First-principles data

indium vanadate-III, -1.5% equibiaxial strain in (100); r²SCAN; longest distance from O to its first shell of neighbours 1.773 Å; strain normal to the (100) plane 1.036 %
beta-YDS, +0.75% equibiaxial strain in (100); r²SCAN; longest distance from O to its first shell of neighbours 1.636 Å; strain normal to the (100) plane -0.622 %
beta-vanadia; r2SCAN+D3(BJ); longest distance from O to its first shell of neighbours 1.869 Å
SnNb2O6 in C2/c, -3.6% uniaxial strain along [100]; r²SCAN; longest distance from O to its first shell of neighbours 2.236 Å; mean transverse strain 0.954 %
ZrAl2O5 in Cmcm; r²SCAN; longest distance from O to its first shell of neighbours 2.244 Å
hafnium germanate in Cmmm, +2% equibiaxial strain in (001); r²SCAN; longest distance from O to its first shell of neighbours 2.136 Å; strain normal to the (001) plane -1.170 %
ordered Mg0.5Zn0.5O in Pmmn, -0.75% equibiaxial strain in (100); r²SCAN; longest distance from O to its first shell of neighbours 2.151 Å; strain normal to the (100) plane 0.497 %
CuAgAl2C2O2Cl8 in P1, -0.75% uniaxial strain along [010]; r2SCAN+D3(BJ); longest distance from O to its first shell of neighbours 1.131 Å; mean transverse strain 0.209 %
post-perovskite magnesium metagermanate in Cmcm, +0.5% equibiaxial strain in (100); r²SCAN; longest distance from O to its first shell of neighbours 2.032 Å; strain normal to the (100) plane -0.108 %
OsCs2O2F4 in C2/m, +2.4% [001] uniaxial strain; r²SCAN; longest distance from O to its first shell of neighbours 1.737 Å; mean transverse strain -0.562 %
Ga2AlAg3O6 in C2/m, -1% [001] uniaxial strain; r²SCAN; longest distance from O to its first shell of neighbours 2.101 Å; mean transverse strain 0.385 %
Ba3SiO in Imma, under 1.5 GPa pressure; r²SCAN; longest distance from O to its first shell of neighbours 2.723 Å; change in volume -3.350 %
cadmium orthostannate in Pbam, +2.25% [001] uniaxial strain; r²SCAN; longest distance from O to its first shell of neighbours 2.442 Å; mean transverse strain -0.691 %
monoclinic hafnium dioxide, -1.2% [100] uniaxial strain; r²SCAN; longest distance from O to its first shell of neighbours 2.235 Å; mean transverse strain 0.289 %
MoLuO4Br in P-1; HSE06; longest distance from O to its first shell of neighbours 1.809 Å
Tl2O2ClI in Pmm2, +1.2% equibiaxial strain in (001); r2SCAN+D3(BJ); longest distance from O to its first shell of neighbours 2.386 Å; strain normal to the (001) plane -1.263 %
gallium monoxide in Immm, under 2 GPa pressure; r²SCAN; longest distance from O to its first shell of neighbours 2.075 Å; change in volume -1.801 %